First-principles data

RbLi(NH2)2 in Pnma, electrons by r2SCAN+SOC -> Seebeck coefficient α for a doping density of 1e+18/cm³ at 600 K -492 μV K⁻¹, Seebeck coefficient α for a doping density of 1e+19/cm³ at 600 K -296 μV K⁻¹, Seebeck coefficient α for a doping density of 1e+20/cm³ at 600 K -125 μV K⁻¹
CaAl2Ge2 in P-3m1, holes by r2SCAN+SOC (remark: The undoped crystal's own electrons and holes change the coefficient by 10 μV/K or more up to 10²⁰ per cm³ at 300 K, up to 10²⁰ at 600 K and up to 10²⁰ at 900 K, and the second set's often at heavier doping and lower temperature too. Those values, of which some even have their sign reversed, hang on the overlap, and on giving electrons and holes the same relaxation time. r2SCAN can close a real gap. HSE06 gives these bands no gap) -> Seebeck coefficient α for a doping density of 1e+18/cm³ at 600 K -64 μV K⁻¹, Seebeck coefficient α for a doping density of 1e+19/cm³ at 600 K -62 μV K⁻¹, Seebeck coefficient α for a doping density of 1e+20/cm³ at 600 K -28 μV K⁻¹, Seebeck coefficient α for a doping density of 1e+21/cm³ at 600 K 51 μV K⁻¹